V_As in zinc-blende GaAs in F-43m (total magnetic moment 1 μB for q = 0 and 0 μB for q = -1) was studied in HSE (remark: one charge is never the lowest (negative U)), where its mass-weighted displacement ΔQ between charge states 0 and -1 equals 10.77 amu^½ Å and its max. atomic displacement, 0/-1 equals 0.93 Å.

Re_Zr in baddeleyite (ZrO2) (μ_tot(q = -3) = 0 μB, μ_tot(q = -4) = 1 μB, q = -3 in a metastable atomic configuration) was studied in r²SCAN (remark: one charge is never the lowest (negative U); a lower electronic state was found), where its mass-weighted displacement ΔQ between charge states -3 and -4 equals 2.40 amu^½ Å and its max. atomic displacement, -3/-4 equals 0.17 Å.

interstitial H near the interface of HfO2/SiO2 on Si(001) (0.2 Å inside amorphous SiO2 from interface 1 between SiO2 and the upper (001) surface of Si, coordinated by 2 Si (q = +1) or 1 Si (q = -1)) was studied in HSE (remark: one site in one model; its depth differs with its charge; this method missed its lab check; includes rebonding), where its mass-weighted displacement ΔQ between charge states +1 and -1 equals 7.3 amu^½ Å.

B on C's site in 4H-SiC in P63mc (on the quasi-cubic site of C, net spin 1 μB at charge 0 and 0 μB at charge -1) was studied in HSE, where its mass-weighted displacement ΔQ between charge states 0 and -1 equals 0.77 amu^½ Å and its max. atomic displacement, 0/-1 equals 0.07 Å.

Within HSE, the B_Ga–V_Ga complex in wurtzite GaN in P63mc (total magnetic moment 2 μB for q = -1 and 1 μB for q = -2) is found to have a mass-weighted displacement ΔQ between charge states -1 and -2 of 1.66 amu^½ Å and a max. atomic displacement, -1/-2 of 0.10 Å.

Within r²SCAN, N_i in baddeleyite-type HfO2 (total magnetic moment 1 μB for q = -2 and 0 μB for q = -3) (remark: one charge is never the lowest (negative U); the same atoms are lower as another defect) is found to have a mass-weighted displacement ΔQ between charge states -2 and -3 of 7.42 amu^½ Å and a max. atomic displacement, -2/-3 of 0.46 Å.

Within HSE, oxygen vacancy near the GeO2/Ge(001) interface (within a-GeO2, 0.1 Å beyond interface 2, first shell of 2 Ge) (remark: one site in one model; one charge is only metastable; this method missed its lab check; includes rebonding) is found to have a mass-weighted displacement ΔQ between charge states 0 and -1 of 14.9 amu^½ Å.

The Sn_Ga–V_O complex in InGaZnO4 in P2/m (ordered cation arrangement, O site bonded to 2 Ga and 2 Zn at 1.99 Å on average, net magnetization 1 μB (q = +2), 0 μB (q = +1)) was studied in HISS (remark: one charge is never the lowest (negative U); the pair isn't bound at some charges), where its mass-weighted displacement ΔQ between charge states +2 and +1 equals 4.10 amu^½ Å and its max. atomic displacement, +2/+1 equals 0.25 Å.